Simulation summary

compound	case	method	remark	C_Q(¹⁷O) [MHz]
low-density a-InGaZnO4 model with ρ = 5.24 g·cm⁻³	O atom (bonded to 1 In and 2 Zn; 3.56 Å from the defect) at interstitial H (charge -1; as a hydroxyl; nearest metals Ga at 2.5 Å, Ga at 2.7 Å, In at 2.7 Å, Ga at 3.3 Å and Zn at 3.3 Å)	LAK on r2SCAN geometries	such values missed their lab check; a learned potential made the glass; metals trap two of the electrons, and in HSE06 such forms are almost never as stable as charge +1; includes a lasting rearrangement of the glass	3.43